Calculated properties

## orthorhombic MgVO3 (space group Cmcm), Nb-for-vanadium substitution (Nb_V), substituted fraction x = 1/8
AM05 results
remark: doubtful: it includes the strain energy of another functional's geometry
substitution energy: 0.36 eV